Computed values

Compound	Space group	System	Method	Density of states within about 0.4 eV of the Fermi level [states/eV per atom]
NbMo₃S₂Se₆	No. 187	I_Se defect (site 3 of 3), 1 in 18	rVV10	0.372
Y6PdIn2	P-62m	-	MS-PBEl	1.345